DFT results

| compound | functional | remark | reaction energy (each species adsorbed separately) [eV] |
|---|---|---|---|
| the reaction Ir(CH2CHCH2)* + H* → Ir* + CH3CHCH2* on Ir(100) | optB88-vdW//rev-vdW-DF2 | this method puts whole depositions too far uphill | 0.44 |
| the reaction CH3C(O)2CHC(O)O* + O* → CH3C(O)2CC(O)O* + OH* on Rh(100) | RPBE//rev-vdW-DF2 | not checked against measurements | -0.08 |